Bi1 Fe1 Li1 Nb1 O6 in Pm, no. 6 by PBEsol => Fe-site bond length averaged over the 6 nearest neighbours 2.119 Å